With PBEsol on rescaled r2SCAN geometries, we obtain for Ar in an interstitial position in N1 Ta1 in P-6m2 (Ar on the N site with that N pushed off-site, p(Ar) = 1 bar, provided no compound forms) (remark: not checked against measurements; the small cell strains the interstitial, raising its energy; a lower, broken-up form of the interstitial isn't counted) a log10 of the argon solubility (atoms per host atom) at 100 °C of -229.9, a log10 of the argon solubility (atoms per host atom) at 400 °C of -130.5 and a log10 of the argon solubility (atoms per host atom) at 800 °C of -84.4.